Calculated properties

We ran rev-vdW-DF2 on Al(CH3CH(CH2)CH3)2(CH3O) adsorbed on Al-terminated Al3Ta(110) (remark: a bond is so stretched that an adsorbate may be little more than its pieces; some starts fell apart, so it may be short-lived) and found that its shortest adsorbate-surface Al-Al bond length is 2.73 angstrom, its shortest adsorbate-to-substrate Al–Ta bond distance is 2.76 angstrom, its shortest adsorbate-to-substrate C–Al bond distance is 2.11 angstrom, its shortest adsorbate-to-substrate O–Al bond distance is 1.88 angstrom, its aluminum–carbon bond length in the adsorbate is 1.99 angstrom and its d_max(C-C) within the adsorbate is 1.54 angstrom.
We ran rev-vdW-DF2 on Al(C2H5)(hfac) adsorbed on Al-terminated θ-CuAl2(001) (hfac: hexafluoroacetylacetonate) and found that its shortest adsorbate-surface Al-Al bond length is 2.67 angstrom, its shortest adsorbate-to-substrate O–Al bond distance is 1.89 angstrom, its shortest adsorbate-to-substrate C–Al bond distance is 2.23 angstrom, its aluminum–carbon bond length in the adsorbate is 1.96 angstrom, its d_max(C-C) within the adsorbate is 1.54 angstrom and its max. Al-O bond length (adsorbate) is 1.88 angstrom.
When AlHI adsorbed on Al-terminated RuAl(100) is calculated with rev-vdW-DF2, the shortest adsorbate-surface Al-Al bond length is 2.57 angstrom, the shortest adsorbate-to-substrate H–Al bond distance is 1.76 angstrom, the shortest adsorbate-to-substrate I–Al bond distance is 2.83 angstrom, the aluminum–hydrogen bond length in the adsorbate is 1.74 angstrom and the aluminum–iodine bond length in the adsorbate is 2.76 angstrom.
We ran rev-vdW-DF2 on adsorbed Al(C₂H₅)I₂ on Al/Sc-terminated Al₃Sc(111) (remark: some starts fell apart, so it may be short-lived) and found that its shortest adsorbate-surface Al-Al bond length is 2.62 angstrom, its shortest adsorbate-to-substrate Al–Sc bond distance is 3.18 angstrom, its shortest adsorbate-to-substrate I–Sc bond distance is 3.02 angstrom, its shortest adsorbate-to-substrate I–Al bond distance is 3.24 angstrom, its aluminum–carbon bond length in the adsorbate is 1.99 angstrom and its C–C bond length in the adsorbate is 1.53 angstrom.
When Al(N(CH3)2)2F adsorbed on Al-terminated γ-TiAl(110) is calculated with rev-vdW-DF2, the shortest adsorbate-surface Al-Al bond length is 2.67 angstrom, the shortest adsorbate-to-substrate Al–Ti bond distance is 2.72 angstrom, the shortest adsorbate-to-substrate N–Al bond distance is 2.09 angstrom, the shortest adsorbate-to-substrate F–Al bond distance is 1.91 angstrom, the max. Al-N bond length (adsorbate) is 1.97 angstrom and the carbon–nitrogen bond length in the adsorbate is 1.48 angstrom.